Computed values

We ran r2SCAN meta-GGA on Zn₈Hf₁₂N₉ (P-3) and found that its heat of formation is -1.2 eV atom⁻¹.
We ran HSE06 hybrid DFT on Rh₂InAs (P2₁/c) and found that its calculated band gap is 0.0 eV.